* monoclinic HfO2 (space group P21/c, #14), Hf-site Sc neighboring the O vacancy (ScHf–VO), charge 0, spin 1/2, on the O site with 3 Hf at a mean 2.08 Å, about C1 symmetry, nucleus: Hf with 6 O at 2.04 to 2.22 Å, 3.43 Å from the atom with the most spin: PBEsol on HSE06 geometries ∫(ρ↑ − ρ↓) dV over the atom's Voronoi cell 0.202 electrons
* Ru substituting for Ni at the (101) twin boundary in MnP-type NiSi, most stable site, one solute atom per 1.01 nm²: r2SCAN meta-GGA smallest Ru-Si spacing around the Ru solute 2.31 Å, smallest Ru-Ni spacing around the Ru solute 2.65 Å, q_Bader of the Ru solute -1.15 e, atomic volume of the Ru solute (Voronoi) 12.4 Å³
* amorphous In-Ga oxide (In:Ga = 3:1), Ga atom (neighbours O at 1.85, 1.85 and 1.89 Å; H at 1.65 Å; nearest metal In at 3.33 Å; 1.65 Å from the defect) at an O vacancy with one H 3.7 Å away (charge -1; as H on metal; the missing O was bonded to 2 In and 1 Ga; the metals nearest to the vacant site are In at 2.0 Å, In at 2.0 Å, In at 3.4 Å, In at 3.4 Å and In at 3.5 Å): HSE06 on r2SCAN geometries (remark: such values missed their lab check; a learned potential made the glass; metals trap two of the electrons, and in HSE06 such forms are almost never as stable as charge +1) gallium-71 quadrupolar coupling C_Q 23.6 MHz, asymmetry parameter of the nuclear quadrupole interaction 0.60
* rutile (TiO2), Ti-site Os (OsTi), N↑ − N↓ equivalent to 1 μB at q = -1 and 0 μB at q = -2: HISS (remark: the spin is unsure; a lower electronic state was found; depends on the cell's size; the host also self-traps holes; such values missed their lab check) full width at half maximum of the emission band at 0 K for hole capture at charge -2 0.44 eV
* amorphous In2O3, O atom (bonded to 4 In; 3.42 Å from the defect) at interstitial H (charge -1; as a hydroxyl; nearest metals In at 2.5 Å, In at 2.7 Å, In at 2.9 Å, In at 2.9 Å and In at 3.1 Å): LAK on r2SCAN geometries (remark: such values missed their lab check; a learned potential made the glass; the structure isn't a minimum in HSE06; it may ionize in a larger cell; metals trap two of the electrons, and in HSE06 such forms are almost never as stable as charge +1) ¹⁷O quadrupolar coupling constant C_Q 1.87 MHz
* bare Si0.5Ge0.5(100) slab with surface dimers buckled in a p(2 × 2) pattern, surface Ge atom (bonded to 2 Si and Ge, and to Hf of the adsorbate; 0.2 Å below the adsorbate-free surface's top heavy atom) beside intact adsorbed Hf(NMe2)4, θ = 0.82 nm⁻²: HSE06 ΔSCF on r2SCAN+rVV10 geometries (remark: its lab check passed, but had no case like this; one random arrangement of the alloy; a 3p hole stands in for the 3d one; a bond of the surface opens) Ge 3d5/2 core ionization energy (relative to the vacuum level of the surface with no adsorbate, calibrated using one experimental peak) 33.42 eV, Ge 3d5/2 chemical shift referenced to the substrate's own Ge 3d5/2 line -0.52 eV
* Si-H bond cleavage in Si(OSiH3)(SiH3)2-H (cluster model of Si native oxide) by aqueous NH2O⁻, with 3 extra explicit water molecules and 1 M etchant, via an associative route: ωB97M-V/C-PCM//B3LYP-D4 (remark: this method missed its lab check) activation free energy at 25 °C (largest rise from the reactants or any earlier minimum) 76.9 kJ mol⁻¹, log₁₀(k_TST/s⁻¹) per bond (25 °C, [etchant] = 1 M) -0.7
* 1T-HfS2 (space group P-3m1, #164), P interstitial (P_i): r2SCAN+rVV10 with HSE06 band edges (remark: a lower state may be missing; such peaks were too low in GaN) Eem (radiative h⁺ capture, initial charge -1) 0.71 eV
* non-crystalline In–Ga–Zn oxide with [In]:[Ga]:[Zn] = 3:2:1, O atom (of a hydroxyl; neighbours Ga at 2.04 Å (which has 5 O), In at 2.23 Å (6 O), In at 2.32 Å (6 O); H at 0.969 Å; 0.97 Å from the defect) at interstitial H (charge -1; as a hydroxyl; nearest metals Ga at 2.5 Å, In at 2.7 Å, In at 2.9 Å, In at 2.9 Å and In at 3.0 Å): HSE06 on r2SCAN geometries (remark: such values missed their lab check; a learned potential made the glass; it may ionize in a larger cell; metals trap two of the electrons, and in HSE06 such forms are almost never as stable as charge +1; includes a lasting rearrangement of the glass) ¹⁷O quadrupolar coupling constant C_Q -6.67 MHz, asymmetry parameter of the nuclear quadrupole interaction 0.57
* hexagonal La2O3, La-site vanadium, N↑ − N↓ equivalent to 2 μB at q = 0 and 3 μB at q = -1: DD-r2SCAN (remark: one vibration describes it poorly; other motions may carry the capture; the host also self-traps holes; from an extrapolated curve; such barriers missed their lab check, and real ones can be far lower) activation barrier for capture of a hole at charge -1, Marcus model 0.82 eV
* InGaZnO4 (R3m) with As on 11.1% of the Ga sites (1.4×10²¹ cm⁻³), crystal with Ga and Zn in separate layers, periodic array of neutral dopants, at the undoped r2SCAN lattice, site symmetry m, no spin-orbit coupling: LAK on r2SCAN geometries (remark: not checked against measurements; another form is close in energy, and other methods may prefer it) computed mean in-gap impurity-band position ⟨EIB⟩ − E_VBM 1.29 eV, computed bottom of the impurity band in the band gap, measured from the valence band maximum 0.92 eV, computed upper edge of the dopant-induced band in the gap with respect to the valence-band maximum 1.39 eV, occupancy of the in-gap impurity band 100 %, As contribution to the impurity band in the band gap 24 %, degree of localisation of the in-gap impurity band on the atoms neighbouring As 55 %
* the reaction Ir(acac)3* + H* → Ir(acac)2* + Hacac* on Ir(211) precovered with 5.5 H per nm², 1.82 nm² cell, Hacac: acetylacetone (enol), acac: acetylacetonate: r2SCAN+rVV10//rev-vdW-DF2 (remark: the same calculation in rev-vdW-DF2 missed its lab check on clean surfaces' barriers; the barrier may be too high, as the path starts above the reactants' lowest state; the path may rise further; only an estimate, as no saddle converged) activation energy relative to the separately adsorbed reactants 2.22 eV
* amorphous In-Ga oxide (In:Ga = 1:1), O atom (neighbours Ga at 1.85 Å (which has 4 O), In at 2.10 Å (5 O), In at 2.18 Å (6 O); 3.98 Å from the defect) at an O vacancy (charge +2; the missing O was bonded to 3 Ga; nearest metals Ga at 2.0 Å, Ga at 2.2 Å, Ga at 2.3 Å, Ga at 3.2 Å and In at 3.5 Å), 1 eV broadening, energy scale calibrated to ZnO's measured peak: r2SCAN with a full core hole (remark: such values missed their lab check; a learned potential made the glass) leading-edge position of the O K-edge XAS at σ_abs = 0.25 Mb 531.49 eV, center of mass of the O K-edge XAS spectrum between 528 and 548 eV 538.37 eV, position of the 1st of 3 absorption peaks at the O K edge 532.9 eV, O K-edge NEXAFS peak energy (2nd peak out of 3) 537.5 eV, energy position of peak 3 of 3 in the O K-edge absorption spectrum 544.3 eV
* AlH2I adsorbed on Al-terminated Ni2Al3(10-11): r2SCAN+rVV10//rev-vdW-DF2 (remark: the same calculation in rev-vdW-DF2 missed its lab check) adsorption energy ΔE_ads (exothermic negative) -2.67 eV, ΔEf (vs. Al(s), HI(g), H2(g)) -2.65 eV
* AlN, Al-site Be neighboring N-site S (BeAl–SN), charge +1, spin 1/2, about Cs symmetry, nucleus: S with 1 Be at 2.04 Å and 3 Al at 2.21 to 2.30 Å, part of the defect, 3.11 Å from the atom with the most spin: HSE06 hybrid DFT (remark: the isotropic part lacks core polarization) ³³S hfcc a_iso 7.97 MHz, anisotropic ³³S hyperfine parameter b (A∥ = a + 2b) 4.21 MHz
* bilayer of H-MoSTe (S-Mo-Te from the bottom) on H-MoSTe (Te-Mo-S from the bottom) in AbA CbC stacking, atomic planes listed from the bottom, A/B/C for anions and a/b/c for cations: optB86b-vdW (remark: not checked against measurements) VBM relative to the vacuum level above -3.768 eV, conduction band minimum relative to the top vacuum level -3.563 eV